DFT results

monoclinic AgHfGeO5 [C2/c, No. 15] was studied in DFT-r2SCAN, where its electron effective mass along a direction 3° from [100] equals 9.5 m_0, its electron effective mass along the b axis equals 9.8 m_0 and its effective electron mass at 3° to the ab-plane normal equals 47 m_0.